{"compound": "reaction Rh(EtCp)(chd)* + O* → Rh(cyclo[C(CHCH3)CHCHCHCH])(chd)* + OH* on Rh(211) precovered with 7.9 O per nm²", "system": "1.78 nm² cell, chd: 1,3-cyclohexadiene", "method": "harmonic transition-state theory on r²SCAN+rVV10//rev-vdW-DF2", "remark": "the same calculation in rev-vdW-DF2 missed its lab check on clean surfaces' barriers; the layer rearranges into a higher form than its reference, and a lower one may exist; an adsorbate's ring lies on the surface, and has nearly left its metal; the slab's lower magnetic state isn't used; may be too fast, as any rise to the separated fragments isn't counted", "log10 of the forward rate constant in s⁻¹ (200 °C, per site at unit coverages)": -0.5, "log10 of the forward rate constant in s⁻¹ (300 °C, per site at unit coverages)": 2.0, "log10 of the forward rate constant in s⁻¹ (400 °C, per site at unit coverages)": 3.7}